At the r2SCAN meta-GGA level, MgHgSi2As3P [P1] shows a density of 4.853 g/cm³, a mean distance to the nearest neighbour of 2.371 Å, a lattice constant a of 5.818 Å, a lattice constant b of 5.867 Å, a lattice constant c of 6.759 Å and a mean distance from the Si site to its 4 nearest neighbours of 2.336 Å.
According to r2SCAN meta-GGA, TaVSn [Imma, #74] has a density of 11.14 g/cm³, a mean distance to the nearest neighbour of 2.708 Å, a lattice constant a of 5.096 Å, a lattice constant b of 5.647 Å, a lattice constant c of 7.267 Å and a mean distance from the Sn site to its 6 nearest neighbours of 2.694 Å.